compound & system & theory & average Bader charge of Zn [e] & average Bader charge of Be [e] & average Bader charge of O [e] \\
\hline
layered hexagonal (held flat) ZnO with Be on 25% of the cation sites & stress-free, one quasi-random Zn36Be12O48 cell & r2SCAN+rVV10 & 1.31 & 1.76 & -1.42 \\